{"formula": "amorphous phase of In-Ga-Zn-O with 2:2:1 cation stoichiometry", "case": "In atom (with a share of the trapped electrons; neighbours O at 2.13, 2.15, 2.16 and 2.44 Å; nearest metal Ga at 2.69 Å; 3.5 Å from the defect) at interstitial H (charge -1; as a hydroxyl; nearest metals Zn at 2.5 Å, In at 2.6 Å, In at 2.6 Å, Zn at 2.9 Å and Ga at 3.0 Å)", "xc": "r²SCAN", "remark": "a learned potential made the glass; metals trap two of the electrons, and in HSE06 such forms are almost never as stable as charge +1; includes a lasting rearrangement of the glass", "defect-induced increase in the s-electron population of the atom's sphere": 0.13}